First-principles data

When the etch step (*O)2SiF2 + HCl(g) → (*O)SiClF2 + *OH (HCl breaking the Si-O back bond; once the site has reacted with 1 HF) on α-cristobalite SiO2(101) surface with 4.9 NH2 groups per nm² (1.63 nm² supercell) is calculated with rev-vdW-DF2//r2SCAN+rVV10 (remark: r2SCAN+rVV10 missed its lab check on barriers; the surface is metastable, as it has a lower form), the ΔETS vs. isolated reactants is 0.91 eV and the reverse barrier from an intermediate is 0.59 eV.

We ran HSE06 on an Au_i center in ordered PbZr0.5Ti0.5O3 (space group No. 160) (using elemental reference phases for the atomic chemical potentials) (remark: a lower state may be missing; an unsure finite-size correction; not checked against measurements) and found that its charge-state +5 formation energy (EF at the VB maximum) is -2.19 eV.

We ran HSE06 ΔSCF on r2SCAN geometries on an In atom (neighbours O at 2.16, 2.22, 2.27, 2.32 and 2.49 Å; H at 1.78 Å; nearest metal Zn at 3.15 Å; 1.78 Å from the defect) at two interstitial H from a split H2 (charge 0; as one H on metal and a hydroxyl; the metals nearest to either H are In at 1.8 Å, In at 2.6 Å, In at 2.6 Å, In at 2.6 Å and In at 2.7 Å) in amorphous In-Ga-Zn-O (In:Ga:Zn = 4:1:1) (remark: not checked against measurements; a learned potential made the glass) and found that its In 3d core-level binding energy shift relative to the In average in the defect-free film is 0.03 eV.

When an O atom (bonded to 1 Ga and 3 Zn; 2.72 Å from the defect) at an O vacancy (charge 0; the missing O was bonded to 2 Ga and 1 Zn; nearest metals Ga at 1.6 Å, Ga at 1.8 Å, Zn at 2.5 Å, Zn at 3.0 Å and Zn at 3.4 Å) in non-crystalline Ga-Zn oxide of metal composition Ga:Zn = 1:5 is calculated with r2SCAN (remark: not checked against measurements; a learned potential made the glass; with the core hole its sign may differ), the initial-state contribution to the O 1s binding energy shift from the average over O atoms in the defect-free film is 0.57 eV and the initial-state O 1s core-level binding energy shift relative to the same atom in the defect-free structure is 0.01 eV.

When Ir on Zr's site in ZrB2 (space group P6/mmm) (rich limits set by the pure elements or spontaneous vacancies, ignoring other compounds) is calculated with r2SCAN (remark: not checked against measurements; may not be converged with the cell's size), the dissolution energy of Ir from bulk Ir (Zr-rich) is 5.46 eV and the dissolution energy of Ir from bulk Ir (B-rich) is 2.26 eV.

When a short-circuited TaN(110)/Hf0.5Zr0.5O2(001)/TaN(110) capacitor with a ferroelectric Pca2_1 film (thickness: 8 cation planes, alloy: ordered, electrodes: TaN (B1) strained to the film, model: abrupt single-domain, P reference: cubic fluorite) is calculated with TASK on r2SCAN+rVV10 geometries (remark: the same calculation in r2SCAN+rVV10 missed its lab check; includes any change in the interface's bonding), the change in electron barrier height on polarisation reversal (pointing away from the electrode minus towards it) is 0.84 eV.

We ran HSE06 ΔSCF on r2SCAN+rVV10 geometries on a P atom (in ClP; bonded to Cl, and to 2 O of the surface) of reacted PCl3 (split into ClP (on O) and 2 × Cl (on Zr)) on hydroxylated monoclinic ZrO2(-111) surface (4.5 bridging OH/nm²) (surface concentration Γ = 0.75 nm⁻²) (remark: its lab check passed, but had no case like this; other products may be lower) and found that its P 2p3/2 core-level binding energy (CLBE, from the surface's pre-adsorption vacuum level, aligned to one measured peak) is 137.78 eV.

We ran r2SCAN on an O atom (bonded to 3 In and 1 Ga at 2.06 to 2.22 Å) in non-crystalline In-Ga oxide of metal composition In:Ga = 3:1 (pristine, quenched model 6) (remark: such values missed their lab check; a learned potential made the glass) and found that its ¹⁷O NMR quadrupolar coupling parameter C_Q is 1.80 MHz and its quadrupole asymmetry parameter η is 0.49.

When *Al(CH2CHCH2)I2 → *Al(CH2CHCH2)I + *I on Ni2Al3(10-11) (Al-terminated) is calculated with rev-vdW-DF2 (remark: this method missed its lab check), the forward activation barrier from the adsorbed reactant is 0.41 eV and the ETS − E(gas-phase reactant) is -2.90 eV.

We ran r2SCAN on r2SCAN+rVV10 geometries on a surface O atom (bonded to Si, and to Si of the adsorbate; level with the adsorbate-free surface's top heavy atom) beside the adsorbed product of the step O-H* + SiH2(NEt2)2 → O-SiH2(NEt2)* + HNEt2 on Si(100)-(2×1) with one OH and one H coadsorbed on each dimer in a non-alternating arrangement along the row (surface concentration Γ = 0.85 nm⁻²) (remark: the surface is metastable, as it has a lower form; the product may have lower forms) and found that its ground-state partial charge on O from Bader analysis is -1.64 e and its final-state Bader charge of O, including the core-hole charge is -0.95 e.

When gaseous IrCp2 (name: bis(cyclopentadienyl)iridium) is calculated with binary-encounter-Bethe (BEB) theory on G0W0 levels//ωB97X-D3(BJ) (remark: not checked against measurements), the maximum total electron-impact ionization cross section is 34.4 Å² and the electron kinetic energy at the ionisation cross-section peak (E_peak) is 68 eV.

When the aqueous cleavage of the Si-N bond of SiCl(OH)2-NHSiH3 (a cluster model of nitride with leftover Cl) by OH⁻ with N(CH3)4⁺ (with 3 extra water molecules treated explicitly, 1 mol L⁻¹ preassembled etchant, via an associative pathway) is calculated with ωB97M-V/SMD//B3LYP-D4 (remark: this method missed its lab check), the Eel(product complex) − Eel(separated reactants) is -130.7 kJ mol⁻¹.

When one Cl atom replacing one O atom in amorphous In-Ga-Zn oxide (In:Ga:Zn atomic ratio 1:3:2) (in place of an O atom that had two Ga neighbors at 1.84 and 1.85 Å and one Zn neighbor at 1.99 Å) is calculated with HSE06 (remark: a learned potential made the glass; not checked against measurements; one site in one model), the Fermi level, counted upwards from the conduction band minimum, at which the ion takes two electrons and parts into a neutral O vacancy and a distant ion (charge +1) is 0.13 eV.

When the Mg_Hf–Sc_Hf complex in ordered Hf0.5Zr0.5O2 (space group No. 7) (-1 charge state, polar o-phase, Hf and Zr ordered on alternate (001) planes) is calculated with r2SCAN (remark: such values missed their lab check), the mean initial-state O 1s binding energy shift of 2 atoms at 3.0 Å from the defect centre, relative to the pristine crystal is -0.50 eV, the initial-state chemical shift of the oxygen 1s binding energy for one atom 3.1 Å from the centre of the defect, referenced to the perfect lattice is -0.15 eV, the initial-state chemical shift of the oxygen 1s binding energy for one atom 3.8 Å from the centre of the defect, referenced to the perfect lattice is -0.56 eV, the initial-state O 1s core-level binding-energy shift relative to the perfect crystal (single atom 4.0 Å from the defect center, lower value of the 2 inequivalent sites at that distance) is -0.34 eV, the initial-state ΔEB(O 1s) w.r.t. perfect crystal (one atom at r = 4.0 Å from defect center, higher-valued of 2 site types at this r) is -0.19 eV and the initial-state chemical shift of the oxygen 1s binding energy for one atom 4.1 Å from the centre of the defect, referenced to the perfect lattice is -0.50 eV.

When Sc–N bond cleavage in ScCl2(H2O)-NHSc(OH)2(H2O) (a cluster model of ScN) by H3PO4 in aqueous solution (3 additional explicit waters, etchant concentration 1 mol L⁻¹, via initial coordination of the entering ligand to the metal, not the lowest route located) is calculated with ωB97M-V/SMD//B3LYP-D4 (remark: this method missed its lab check; the metal has fewer neighbors than in many solids, so may react far more easily than its film; the metal may hold too few waters; ωB97M-V's barriers on metals are below measured ones; forms with a further bridge, which can be much lower, were left out), the ΔG‡(25 °C, largest rise from reactants or any earlier minimum) is 73.6 kJ mol⁻¹.

We ran PBEsol on the band of the C-H stretch of CH3 bonded to N (the lower in wavenumber of 2 such; one mode per cell) at the reacting site after the step SiMe3(NMe2) → SiMe3* + NMe2* on clean Mo(110) (1.1 nm² supercell) (remark: the product may have lower forms) and found that its average bond length for the stretching mode is 1.120 Å.

We ran PBEsol on HSE06 geometries on a Sb_Ga center in monoclinic Ga2O3 (charge +1, spin 1/2, on the Ga site with 6 O at a mean 2.00 Å, about Cs symmetry, nucleus: Ga with 4 O at 1.82 to 1.89 Å, 3.51 Å from the atom with the most spin, mean of 3 alike) (remark: this charge is never the stable one; the isotropic part lacks core polarization) and found that its isotropic hf interaction constant a of ⁶⁹Ga is 43.5 MHz and its ⁶⁹Ga anisotropic hyperfine parameter b (A∥ = a + 2b) is 1.28 MHz.

When an O atom (bonded to 1 Ga and 3 Zn; 3.07 Å from the defect) at interstitial H (charge +1; as a hydroxyl; nearest metals Ga at 2.4 Å, Zn at 2.6 Å, Zn at 2.6 Å, Ga at 2.6 Å and Zn at 2.7 Å) in non-crystalline Ga-Zn oxide of metal composition Ga:Zn = 1:1 is calculated with LAK on r2SCAN geometries (remark: such values missed their lab check; a learned potential made the glass), the ¹⁷O NMR quadrupolar coupling parameter C_Q is 1.97 MHz.

When the C_O–Si_Hf complex in m-HfO2 (on O bonded to 4 Hf at 2.20 Å on average, magnetization 1 μB per cell at charge -1 and 0 μB per cell at charge -2) is calculated with r2SCAN (remark: one charge is never the lowest (negative U)), the total mass-weighted distortion ΔQ (-1/-2) is 2.53 amu^½ Å and the maximum displacement of any atom between the q = -1 and q = -2 geometries is 0.12 Å.

We ran r2SCAN ΔSCF on r2SCAN+rVV10 geometries on a Ru atom (in a molecule with no bond to the surface; bonded to 7 C) of intact adsorbed tricarbonyl(2,3-dimethylbutadiene)ruthenium on amorphous Al2O3 with 7.2 OH per nm² (coverage 0.90 per nm²) (remark: its lab check passed, but had no case like this; one small patch, and a learned potential made the glass; the surface is metastable, as it has a lower form; its calibration, in a metal, may not carry over; less sure for a transition metal in a compound) and found that its Ru 3d5/2 core-level binding energy (CLBE, from the surface's pre-adsorption vacuum level, aligned to one measured peak) is 287.18 eV.

When (Sb, Li) co-doped anatase TiO2 (3 Sb_Ti + 1 Li_Ti in 16 f.u.) (lowest-energy config. found, stress = 0, SG C2, ideal anatase axes, a ≤ b, single domain, const. strain, T = 0 K) is calculated with PBEsol (remark: the same calculation in r2SCAN+rVV10 missed its lab check), the relative permittivity εr in the b direction from the D–E chord between ±1 MV/cm is 40.2, the polarization change ΔP along b under a field of 1 MV/cm applied in the stiffer sense is 3.45 μC cm⁻², the Wst (1 MV/cm, E ∥ b, stiffer sense) is 1.70 J/cm³, the ΔPb from 0 to 1 MV/cm (E ∥ b, softer sense) is 3.49 μC cm⁻² and the Wst (1 MV/cm, E ∥ b, softer sense) is 1.72 J/cm³.

We ran r2SCAN+rVV10 on polar orthorhombic (Pca21) Hf0.5Zr0.5O2 with Y on 9.38% of the cation sites and V on 9.38% of the cation sites (stress-free, one quasi-random Hf13Zr13Y3V3O64 cell) (remark: the polar phase is strongly distorted) and found that its Z*(Y), mean is 4.05 e, its Z*(Hf), mean is 5.32 e, its Z*(Zr), mean is 5.38 e, its Z*(V), mean is 5.46 e and its Z*(O), mean is -2.62 e.

We ran r2SCAN+rVV10 on Hf0.5Zr0.5O2:La (Pca2₁, 12.5% cation-site substitution, 3.12% of O sites vacant for charge balance) (+2% biaxial strain relative to the polar phase's (001) plane, lowest-energy orientation for this phase, one Hf14Zr14La4O62 SQS cell) (remark: the best-oriented polar phase is strongly distorted) and found that its effective coordination number (ECN) of La is 7.1, its average first-shell bond length of La is 2.441 Å, its effective coordination number (ECN) of Hf is 6.4, its average first-shell bond length of Hf is 2.137 Å, its effective coordination number (ECN) of Zr is 6.1 and its average first-shell bond length of Zr is 2.136 Å.

When Pca2_1 Hf0.5Zr0.5O2:(Ga,Sc) with 3.12% Ga and 3.12% Sc on the cation sublattice and 1.56% charge-compensating V_O on the O sublattice (fully relaxed, single Hf15Zr15GaScO63 SQS) is calculated with PBEsol (remark: not checked against measurements), the VRH bulk modulus is 207 GPa and the G_VRH is 97 GPa.

When an oxygen vacancy close to the interface between amorphous SiO2 and (-201) β-Ga2O3 (5.1 Å into the amorphous SiO2 from interface 1, total charge +1, reaction: Si-H-Si → Si-Si + H on a nearby anion) is calculated with HSE06 (remark: one path at one site in one model; the products have a lower arrangement; not checked against measurements), the reverse energy barrier is 1.71 eV and the reaction energy is 0.67 eV.

We ran transition-state theory on RPBE with r2SCAN+rVV10's prefactor on an individual Co adatom at the Mg(0001) B-step with triangular microfacets (remark: the same calculation in r2SCAN+rVV10 missed its lab check on barriers; the adatom is metastable, as it's lower once it enters or rearranges the surface; the prefactor is assumed, and may be tenfold off; only a scale, as the barrier is under 3 kT) and found that its exchange rate per path for step descent at 25 °C is 2.3e+12 s⁻¹, its exchange rate per path for step descent at 100 °C is 2.3e+12 s⁻¹, its exchange rate per path for step descent at 250 °C is 2.3e+12 s⁻¹ and its exchange rate per path for step descent at 400 °C is 2.3e+12 s⁻¹.

When a Ge_Ti center in TiC (space group No. 225) is calculated with r2SCAN (remark: not checked against measurements), the solution energy of Ge relative to bulk Ge and bulk Ti is 6.28 eV.

When an In atom (bonded to 5 O and 1 H; to 5 O without the defect; 1.89 Å from the defect) at interstitial H (charge -1; as H on metal; nearest metals Zn at 1.6 Å, In at 1.9 Å, Zn at 2.4 Å, Zn at 2.5 Å and Ga at 2.9 Å) in amorphous In-Ga-Zn-O (In:Ga:Zn = 2:1:3) is calculated with r2SCAN (remark: such values missed their lab check, which had only other elements; a learned potential made the glass; usually not the lowest form at this charge), the ¹¹⁵In nuclear quadrupole coupling constant (C_Q) is -181 MHz and the quadrupole asymmetry parameter η is 0.72.

We ran HSE06 on an Os_In center in InP (ground-state structure at each charge state q) and found that its isotropic elastic dipole in charge state +1 with the Fermi level at the VBM (positive for lattice expansion) is -6.5 eV.

We ran rev-vdW-DF2 on an ordered monolayer of the thiol C18H38S (R-SH → RS* + ½ H2, R = octadecyl) on clean Ni(111) (remark: this kind of calculation missed its lab check) and found that its packing density with the lowest energy per molecule among 3.85, 4.81 and 5.5 is 5.50 molecules/nm².

We ran HSE06 on a vacancy of C next to interstitial H in C (space group Fd-3m) (net spin 0 μB at charge +1 and 1 μB at charge 0) (remark: may be a broken-symmetry spin state; such values missed their lab check) and found that its Franck–Condon energy EFC in final charge state +1, from the ground-state geometry of initial charge state 0 is 0.13 eV, its Huang–Rhys factor for lattice relaxation after the charge-state change 0 → +1, evaluated in charge state +1 is 1.4, its effective mode energy in charge state +1, one-dimensional +1/0 configuration coordinate is 94 meV, its Franck–Condon energy EFC in final charge state 0, from the ground-state geometry of initial charge state +1 is 0.13 eV, its Huang–Rhys factor for lattice relaxation after the charge-state change +1 → 0, evaluated in charge state 0 is 1.4 and its effective mode energy in charge state 0, one-dimensional +1/0 configuration coordinate is 94 meV.

When a Ga atom (bonded to 4 O; 3.14 Å from the defect) at an O vacancy (charge 0; the missing O was bonded to 1 In and 2 Ga; nearest metals In at 1.7 Å, Ga at 1.8 Å, Ga at 2.8 Å, Ga at 3.1 Å and In at 3.3 Å) in non-crystalline In-Ga oxide of metal composition In:Ga = 1:2 is calculated with HSE06 on r2SCAN geometries (remark: such values missed their lab check; a learned potential made the glass; includes a lasting rearrangement of the glass), the ⁷¹Ga quadrupole coupling constant (C_Q) is 13.8 MHz.